Calculated properties

crystal; method; remark; relative energy of the surface-bond-cleaving geometry versus the lowest-lying intact geometry [eV]
4-atom molybdenum nucleus on the clean IrO2(110) surface; r2SCAN+rVV10; "the thin slab distorts; this method missed its lab check; reactions weren't searched for, so a lower one may exist"; -0.80
SiO2(101)-supported Ni_5 (α-cristobalite phase, 2.4 –OSiMe3 and 2.4 –OH per nm² of surface); r2SCAN+rVV10; "this method missed its lab check; reactions weren't searched for, so a lower one may exist"; -1.02